RuFeP2 (P21/m), +1% biaxial strain in the (001) plane by r²SCAN-L → mean density of states in a window of roughly ±0.2 eV centred on EF 0.405 states/eV per atom, spin polarization near the Fermi level -25.03 %, maximum local spin moment 0.476 μ_B
trigonal Ti₄W₅ (P3̄m1, No. 164), biaxially strained by -2% in the (101̄0) plane by PBEsol → mean density of states in a window of roughly ±0.2 eV centred on EF 1.254 states/eV per atom, strain energy Es 11.10 meV per atom, avg. in-plane stress (+ = tension) -6.158 GPa
anti-rutile dititanium nitride by AM05 → mean density of states in a window of roughly ±0.2 eV centred on EF 0.477 states/eV per atom
tetragonal WIr₅Al₄ (P4/mmm, No. 123) by vdW-DF3-opt1 → mean density of states in a window of roughly ±0.2 eV centred on EF 0.282 states/eV per atom